DFT results

oxygen vacancy with incorporated chlorine near the interface between amorphous HfO₂ and the amorphous SiO₂ beneath it, a-HfO₂ side of interface 1, d = 1.2 Å | DFT-HSE06 (remark: one site in one model; shallow levels aren't counted; includes a wider rearrangement of the stack) | lowest-formation-energy charge state with the Fermi level at the valence band edge of amorphous HfO₂ 1 e | defect charge state with the Fermi level at the conduction band edge of amorphous HfO₂ -1 e
O vacancy in the vicinity of the a-Al₂O₃/a-HfO₂ interface, 4.1 Å from interface 1 in a-Al₂O₃, coordinated by 3 Al | DFT-r2SCAN (remark: one site in one model; shallow levels aren't counted; a nearby site is lower; a lower state of another sort isn't counted; a lower structure may be missing) | lowest-formation-energy charge state with the Fermi level at the valence band edge of amorphous HfO₂ 2 e | defect charge state with the Fermi level at the conduction band edge of amorphous HfO₂ 0.00 e